Calculated properties

Task: estimate the B3LYP-D4/C-PCM with no outer waters result for aqueous [Cu(H3SiO4)(OH)(H2O)3] (square pyramidal, doublet, ligand bound by 1 O, protonated at O ×3; ligand, in any protonation state: silicate).
Answer: Cu–O(ligand) distance 1.947 Å, d(Cu–OH) 1.928 Å, shortest Cu–O(aqua) bond length 2.062 Å and longest Cu–O(aqua) distance 2.416 Å